Computed values

optPBE-vdW run on tetragonal VZrGe in No. 129 finished: density of electronic states g(E) within roughly 0.4 eV on either side of the Fermi level = 0.547 states/eV per atom
r²SCAN run on Co3NiV2Si6 in Fmm2 finished: density of electronic states g(E) within roughly 0.4 eV on either side of the Fermi level = 0.335 states/eV per atom, highest Gamma-point phonon wavenumber of the calculated cell = 434.9 cm⁻¹, excess enthalpy over a mechanical mixture of P-4m2 Co2VSi3 and P-4m2 Ni2VSi3 = -32.99 meV/atom